a calculation of the electrons' pair interaction (RPA screening on LDA's bands) gives Y$_2$ZnTl [Fm$\bar{3}$m, No. 225] a Coulomb parameter μ of 0.43.